1. alpha-Al2O3 (space group R-3c), vacancy of Al, charge -2, spin 1/2, about C1 symmetry, nucleus: Al with 6 O at 1.91 to 1.93 Å, part of the defect, 3.76 Å from the atom with the most spin: hybrid DFT (HSE06) (remark: the isotropic part lacks core polarization) smallest-magnitude principal value of the ²⁷Al hyperfine tensor 0.36 MHz, intermediate-magnitude principal value of the ²⁷Al hyperfine tensor -0.69 MHz, largest-magnitude principal value of the ²⁷Al hyperfine tensor -0.70 MHz
2. cyclo[C(CH2CH3)CHCH(O)CHCH](ads) + O(ads) → cyclo[C(CHCH3)CHCH(O)CHCH](ads) + OH(ads) on Ru(10-11): harmonic transition-state theory on rev-vdW-DF2 (remark: this method missed its lab check on barriers) log10 k_fwd (s⁻¹ per site, unit coverages) at 200 °C 0.7, log10 k_fwd (s⁻¹ per site, unit coverages) at 300 °C 2.8, log10 k_fwd (s⁻¹ per site, unit coverages) at 400 °C 4.3, log10 of the site-normalized backward rate constant in s⁻¹ at unit coverages, 300 °C 2.6
3. rutile SnO2 (space group P42/mnm), In on Sn's site next to interstitial H, in its lowest form at each charge: hybrid DFT (HSE06) (remark: the supercell may bias an open shell's anisotropy; not checked against measurements) ε(+1/0) − E_VBM at ΔV/V = -1.5% (hydrostatic) 0.233 eV, ε(+1/0) − E_VBM at ΔV/V = +1.5% (hydrostatic) 0.277 eV, (+1/0) charge transition level above the VBM at -2% biaxial strain in the (001) plane 0.237 eV, (+1/0) charge transition level above the VBM at +2% biaxial strain in the (001) plane 0.286 eV, Fermi level above E_V at which the stable charge state changes between +1 and 0, for the lowest-energy defect orientation at -1% strain under uniaxial stress along [100] 0.256 eV, Fermi level above E_V at which the stable charge state changes between +1 and 0, for the lowest-energy defect orientation at +1% strain under uniaxial stress along [100] 0.261 eV
4. clean Cu2O(111) surface, ordered monolayer of the thiol C7H8S (R-SH → RS* + H*, R = benzyl, H* on a surface anion): r²SCAN+rVV10 on rev-vdW-DF2 geometries (remark: this kind of calculation missed its lab check; a non-stoichiometric surface may be more stable; at one density or more, the molecules pull a cation off the surface, and may etch it; at one density or more, includes a rearrangement of the surface) coverage Γ with the lowest energy per adsorbed molecule (3.23 or 4.84) 3.23 molecules/nm²
5. wurtzite ZnO (space group P63mc), interstitial Si: DFT (r2SCAN) nearest-neighbor Si-O distance (charge state +4) 1.64 Å
6. CF3COOH adsorbed on the amorphous SiO2 surface carrying 4.1 OH per square nanometre, coverage 0.69 per nm², intact: HSE06-D3//r²SCAN+rVV10 (remark: the same calculation in r2SCAN+rVV10 missed its lab check; one small patch, and a learned potential made the glass; the surface is metastable, as it has a lower form) E_ad (negative values indicate attraction to the surface) -0.97 eV
7. TaAs (space group I41md), free-standing (001) nanofilm (thickness 1.17 nm), 8 atomic layers, unlike faces with the top one Ta-terminated, 300 K, current along the less conductive in-plane <100> axis: DFT (r2SCAN) (remark: not checked against measurements; a lower magnetic state may have been missed; magnetic here, unlike the bulk, perhaps spuriously) ballistic-limit G/W 3.52 G₀/nm, ballistic conductance normalised to cross-sectional area 0.233 ×10¹⁵ S/m², (G_bal/A)/(G_bal/A)_bulk 5.71, σ/σ_bulk (same constant τ) 3.74, percentage of ballistic conductance carried by majority-spin electrons 55 %
8. diamond cubic Si (space group Fd-3m), interstitial Mg: hybrid DFT (HSE06) (remark: a lower state may be missing; a further charge may be stable; this method missed its lab check) highest stable charge state 2 e, minimum stable charge state 0.00 e
9. substrate-free HfO2 film with a thickness of 6 cation layers, cut parallel to the (010) plane of the polar Pca21 crystal, polar axis c, with 1 × (O added as a peroxide) on each face per 26 Å² cell: r²SCAN+rVV10 (remark: not checked against measurements; the k-mesh can miss a band edge) electron affinity from the bulk CBM, averaged over both surfaces 2.82 eV
10. bilayer 3R-WSe2 with stacking sequence AbA-BcB from bottom to top, under a vertical pressure of 0.5 GPa, sites lettered from the bottom, anions in capitals: DFT-LDA (remark: not checked against measurements) interlayer separation measured between the facing planes of atoms 3.015 Å, electrostatic potential jump from the vacuum below to the vacuum above -75.3 mV, wavenumber of the rigid-layer shear mode 18.0 cm^-1, interlayer breathing mode frequency in the rigid-layer approximation 28.5 cm^-1, valence band splitting at the K point (top two bands) 89 meV, V_top − V_bottom (mean electrostatic potential at each layer's atoms) -71.9 mV
11. non-crystalline In–Ga–Zn oxide with [In]:[Ga]:[Zn] = 2:1:2, O atom (bonded to 2 In, 1 Ga and 1 Zn; 3.09 Å from the defect) at an O vacancy (charge 0; the missing O was bonded to 3 In; nearest metals In at 1.8 Å, In at 1.9 Å, In at 2.5 Å, In at 3.2 Å and Zn at 3.5 Å): HSE06 on r²SCAN geometries (remark: such values missed their lab check; a learned potential made the glass) ¹⁷O quadrupole coupling constant (C_Q) 2.99 MHz
12. amorphous InGaZnO4, O atom (bonded to 1 Ga and 2 Zn; 2.83 Å from the defect) at an O vacancy holding one H (charge +1; as H on metal; the missing O was bonded to 2 In, 1 Ga and 1 Zn; nearest metals In at 2.0 Å, Zn at 2.1 Å, Ga at 2.2 Å, In at 2.8 Å and Zn at 3.2 Å): DFT (r2SCAN) (remark: such values missed their lab check; a learned potential made the glass) ¹⁷O quadrupole coupling constant (C_Q) 5.73 MHz, asymmetry η_Q of the quadrupole coupling tensor 0.18